Calculated properties

Bi1 Li7 S2 (space group I4/mmm, tetragonal), (103) surface plane, alternative termination by r2SCAN+rVV10 (remark: may be polar) -> surface formation energy 0.51 J m-2
ZrFe3 (space group R-3m), (01-12) surface by DFT (r2SCAN) -> surface formation energy 2.37 J m-2
Ca1 Ge2 Li4 N6 Sr2 (space group Cm, monoclinic), (11-1) surface plane by DFT (r2SCAN) (remark: may be polar) -> surface formation energy 1.01 J m-2
LiNiAl2 (space group Fm-3m), (331) surface, no spin by DFT (r2SCAN) -> surface formation energy 1.41 J m-2
Ga1 Ge3 Ti2 (space group Pmma, orthorhombic), (112) surface plane by DFT (r2SCAN) -> surface formation energy 1.39 J m-2
Al3 B1 Be1 Ni1 O8 (space group Pmc2_1, orthorhombic), (102) surface plane by r2SCAN+U -> surface formation energy 1.91 J m-2
Co3Se4 (space group P-3m1), (0001) surface by r2SCAN+rVV10 -> surface formation energy 0.29 J m-2
Eu1 O48 V16 Zn7 (space group C2/m, monoclinic), (001) surface plane by DFT (r2SCAN) -> surface formation energy 0.62 J m-2
GdAg11GaAs3Se16 (space group Cm), (001) surface by r2SCAN+rVV10 (remark: may be polar) -> surface formation energy 0.30 J m-2
K1 Te4 Y3 (space group R-3m, rhombohedral), (0001) surface plane by r2SCAN+rVV10 -> surface formation energy 0.51 J m-2
Br3 Ga1 Ni12 Te20 (space group P-3m1, trigonal), (0001) surface plane, without spin polarization by r2SCAN+rVV10 -> surface formation energy 0.07 J m-2
Al1 Co1 Fe4 (space group P4/mmm, tetragonal), (110) surface plane by DFT (r2SCAN) -> surface formation energy 2.25 J m-2
Al1 Pt4 (space group I4/m, tetragonal), (101) surface plane by DFT (r2SCAN) -> surface formation energy 1.76 J m-2
Fe2 Mn2 Si2 Ti1 W1 (space group I-42d, tetragonal), (103) surface plane, without spin polarization by DFT (r2SCAN) -> surface formation energy 3.27 J m-2
In2SeS (space group P3m1), (11-20) surface by r2SCAN+rVV10 (remark: perhaps lowered by a distortion) -> surface formation energy 0.36 J m-2
AlNb4N5 (space group P63/mmc), (10-11) surface by DFT (r2SCAN) -> surface formation energy 2.78 J m-2